First-principles data

amorphous SiO₂ surface with OH at an areal density of 4.1 nm⁻², O atom (in a molecule with no bond to the surface; bonded to H and C; accepting an H bond from O, donating an H bond to O) of intact adsorbed MeOH, coverage 0.69 per nm² | r²SCAN on r²SCAN+rVV10 geometries (remark: one small patch, and a learned potential made the glass; the surface is metastable, as it has a lower form) | ground-state Bader charge of O -1.22 e | Bader charge of O with the core hole (hole charge included) -0.90 e | increase in the adsorbate's Bader electron population with the core hole (an overestimate of the charge transfer) 0.12
anatase TiO₂(001) hydroxylated to 4.7 terminal OH groups/nm², surface O atom (bonded to Ti, and to Ti of the adsorbate; 0.3 Å below the adsorbate-free surface's top heavy atom) beside the adsorbed product of the step O-Ti(OiPr)3* + O3 → O-Ti(OiPr)2(OCMe2-OOOH)* (earlier: Ti(OiPr)4 binds at O-H and loses OiPr as iPrOH), coverage 0.78 per nm² | r²SCAN on r²SCAN+rVV10 geometries (remark: the real surface's full reconstruction is left out; the product may have lower forms) | ground-state Bader charge of O -1.08 e | Bader charge of O with the core hole (hole charge included) -0.69 e
monoclinic HfO₂, nitrogen in an interstitial position, charge +1 | r2SCAN | average Bader charge of 2 O atoms 1.5 Å from the defect center -0.95 e | Bader atomic charge at a single Hf site (distance to defect centre: 2.2 Å) 2.58 e | Bader atomic charge at a single O site (distance to defect centre: 2.4 Å) -1.26 e | Bader atomic charge at a single Hf site (distance to defect centre: 2.4 Å) 2.66 e | Bader atomic charge at a single O site (distance to defect centre: 2.5 Å) -1.28 e | Bader atomic charge at a single O site (distance to defect centre: 2.7 Å) -1.34 e
wurtzite ZnO (P6₃mc), fluorine dopant on an oxygen site neighboring a zinc vacancy, charge -1 | r2SCAN | average Bader charge of 2 O atoms 4.0 Å from the defect center -1.27 e | average Bader charge of 2 Zn atoms 4.2 Å from the defect center 1.27 e
hydroxyl-terminated α-Al₂O₃(0001) at a bridging OH coverage of 15.3 nm⁻², O atom (bonded to C and Hf) of intact adsorbed Hf(OMe)4, coverage 0.73 per nm² | r²SCAN on r²SCAN+rVV10 geometries | ground-state Bader charge of O -1.19 e | Bader charge of O with the core hole (hole charge included) -0.70 e | increase in the adsorbate's Bader electron population with the core hole (an overestimate of the charge transfer) 0.14
bare (1̄11) surface of monoclinic ZrO₂, O atom (bonded to H and C, and to Zr of the surface; donating an H bond to O) of intact adsorbed acetylacetone (enol), coverage 0.75 per nm² | r²SCAN on r²SCAN+rVV10 geometries (remark: at best metastable, as a reacted form is lower) | ground-state Bader charge of O -1.22 e | Bader charge of O with the core hole (hole charge included) -0.79 e | increase in the adsorbate's Bader electron population with the core hole (an overestimate of the charge transfer) 0.25
monoclinic HfZrO₄ (Pc), tungsten dopant on a hafnium site neighboring the oxygen self-interstitial, polar orthorhombic phase, Hf and Zr in alternate (001) planes, charge 0, on the O site with 2 Hf at 2.04 to 2.13 Å and 1 Zr at 2.17 Å | r2SCAN | average Bader charge of 2 O atoms 1.2 Å from the defect center -1.14 e | Bader atomic charge at a single O site (distance to defect centre: 2.3 Å) -1.25 e | Bader atomic charge at a single O site (distance to defect centre: 2.6 Å) -1.26 e | Bader atomic charge at a single Hf site (distance to defect centre: 2.7 Å) 2.64 e | Bader atomic charge at a single O site (distance to defect centre: 2.7 Å) -1.24 e | Bader atomic charge at a single Zr site (distance to defect centre: 2.7 Å) 2.67 e
periclase (MgO), fluorine dopant on an oxygen site neighboring a magnesium vacancy, charge -1, atom: O with 5 Mg at 1.98 to 2.05 Å, 2.2 Å from the defect | r2SCAN | ground-state Bader charge of O -1.64 e | Δq_Bader(O) relative to the pristine bulk 0.03 e
sinoite (Si₂N₂O), boron dopant on a silicon site neighboring an oxygen-on-nitrogen antisite defect, charge 0 | r2SCAN | Bader atomic charge at a single O site (distance to defect centre: 3.6 Å) -1.64 e
silicon (100) surface (2×1) whose dimers each carry one hydrogen atom and one OH group, with all the groups on the same side of the row, surface O atom (bonded to H and Si, and to Hf of the adsorbate; level with the adsorbate-free surface's top heavy atom; one of 2 alike) beside intact adsorbed HfF4, coverage 0.85 per nm² | r²SCAN on r²SCAN+rVV10 geometries | ground-state Bader charge of O -1.44 e | Bader charge of O with the core hole (hole charge included) -0.94 e | initial-state ΔBE(O 1s) range across like atoms (max − min) 0.05 eV
monoclinic InGaZnO₄ (P2/m), indium vacancy neighboring an oxygen vacancy, Ga and Zn ordered in rows, charge -1, on the O site with 1 Zn at 1.98 Å and 3 In at 2.15 to 2.17 Å and the In site with 6 O at 2.15 to 2.21 Å | r2SCAN | Bader atomic charge at a single O site (distance to defect centre: 3.1 Å) -1.26 e | average Bader charge of 2 In atoms 3.4 Å from the defect center 1.95 e | Bader atomic charge at a single O site (distance to defect centre: 3.5 Å) -1.25 e | Bader atomic charge at a single O site (distance to defect centre: 3.6 Å) -1.30 e | Bader atomic charge at a single O site (distance to defect centre: 3.7 Å) -1.30 e | average Bader charge of 2 In atoms 4.1 Å from the defect center 1.94 e
alpha-quartz GeO₂, germanium vacancy, charge 0 | r2SCAN | Bader charge of one O atom 3.3 Å from the defect center (higher value of the 2 types at that distance) -1.22 e | average Bader charge of 2 O atoms 3.4 Å from the defect center -1.27 e | Bader atomic charge at a single Ge site (distance to defect centre: 3.4 Å) 2.48 e | Bader atomic charge at a single O site (distance to defect centre: 3.5 Å) -1.25 e | Bader atomic charge at a single Ge site (distance to defect centre: 3.6 Å) 2.47 e | Bader atomic charge at a single O site (distance to defect centre: 3.9 Å) -1.25 e
clean AlN(101̄0) surface, O atom (in CH3O; bonded to C, and to Al of the surface) of reacted MeOH (split into CH3O (on Al) and H (on N)), coverage 1.08 per nm² | r²SCAN on r²SCAN+rVV10 geometries (remark: other products may be lower) | ground-state Bader charge of O -1.42 e | Bader charge of O with the core hole (hole charge included) -0.78 e | increase in the adsorbate's Bader electron population with the core hole (an overestimate of the charge transfer) 0.14
cubic In₂O₃, tungsten dopant on an indium site neighboring the oxygen self-interstitial, charge +1, on the In site with 6 O at 2.13 to 2.23 Å | r2SCAN | Bader atomic charge at a single O site (distance to defect centre: 3.2 Å) -1.25 e | average Bader charge of 2 In atoms 3.2 Å from the defect center 1.94 e | Bader atomic charge at a single O site (distance to defect centre: 3.3 Å) -1.27 e | average Bader charge of 3 O atoms 3.4 Å from the defect center -1.27 e | Bader atomic charge at a single O site (distance to defect centre: 3.6 Å) -1.28 e | Bader atomic charge at a single In site (distance to defect centre: 3.8 Å) 1.93 e
β-Ga2O3 (C2/m), As on Ga's site, charge 0, on the Ga site with 6 O at 1.94 to 2.07 Å | r2SCAN | average Bader charge of 2 O atoms 1.9 Å from the defect center -1.25 e | Bader atomic charge at a single O site (distance to defect centre: 2.0 Å) -1.27 e | Bader atomic charge at a single O site (distance to defect centre: 2.2 Å) -1.28 e | average Bader charge of 2 O atoms 2.4 Å from the defect center -1.29 e | average Bader charge of 2 Ga atoms 3.1 Å from the defect center 2.00 e | average Bader charge of 2 Ga atoms 3.2 Å from the defect center 2.00 e
Ir(111), with a quarter layer of O in fcc hollows (2×2), O atom (in C10H10Co2O4; bonded to C; O-C 1.15 Å; one of 2 alike) of reacted dicobalt hexacarbonyl tert-butylacetylene (split into C10H10Co2O4 (on Ir), CO (on Ir and O) and CO2 (with O from the slab, with no bond to the surface)), coverage 0.98 per nm² | r²SCAN on r²SCAN+rVV10 geometries (remark: other products may be lower) | ground-state Bader charge of O -1.12 e | Bader charge of O with the core hole (hole charge included) -0.71 e | increase in the adsorbate's Bader electron population with the core hole (an overestimate of the charge transfer) 0.88 | initial-state ΔBE(O 1s) range across like atoms (max − min) 0.28 eV
hexagonal La₂O₃, aluminum dopant on a lanthanum site, charge 0 | r2SCAN | average Bader charge of 4 O atoms 1.8 Å from the defect center -1.52 e | average Bader charge of 3 La atoms 3.3 Å from the defect center 2.08 e | average Bader charge of 3 O atoms 3.6 Å from the defect center -1.41 e | average Bader charge of 6 La atoms 3.9 Å from the defect center 2.10 e
bare Mo(110) slab, O atom (in CO; bonded to C, and to 2 Mo of the surface) of the adsorbed product of the step Ru(dmbd)(CO)3 → Ru(dmbd)(CO)2* + CO* (dmbd = 2,3-dimethylbutadiene), coverage 0.89 per nm² | r²SCAN on r²SCAN+rVV10 geometries (remark: the product may have lower forms) | ground-state Bader charge of O -1.20 e | Bader charge of O with the core hole (hole charge included) -0.79 e | increase in the adsorbate's Bader electron population with the core hole (an overestimate of the charge transfer) 0.87
clean NiSi(010) (Pnma setting, b the shortest axis), O atom (bonded to C; O-C 1.14 Å; one of 2 alike) of intact adsorbed Co(CO)3(NO), coverage 0.89 per nm² | r²SCAN on r²SCAN+rVV10 geometries (remark: the thin slab distorts; the surface is metastable, as it has a lower form; partly dissociated, with a bond stretched by over 18%; a bond of the surface opens) | ground-state Bader charge of O -1.14 e | Bader charge of O with the core hole (hole charge included) -0.72 e | increase in the adsorbate's Bader electron population with the core hole (an overestimate of the charge transfer) 0.80 | initial-state ΔBE(O 1s) range across like atoms (max − min) 0.27 eV
p(2×2) asymmetric-dimer reconstruction of clean Ge(100), O atom (bonded to H and C) of intact adsorbed HCOOH, coverage 0.78 per nm² | r²SCAN on r²SCAN+rVV10 geometries (remark: less sure, as electrons probably drifted into a level that the hole pulls down) | Bader charge of O with the core hole (hole charge included) -0.73 e | increase in the adsorbate's Bader electron population with the core hole (an overestimate of the charge transfer) 0.41